Simulation summary

formula	space group	case	theory	phonon thermal conductivity in the a direction inside one 100 nm grain [W/(m K)]	b-axis κph within one 100 nm crystallite [W/(m K)]	grain-interior phonon thermal conductivity parallel to c at 100 nm grain size [W/(m K)]
CaBiO3	R3	at 300 K	DFT (r2SCAN)	2.4	2.4	2.0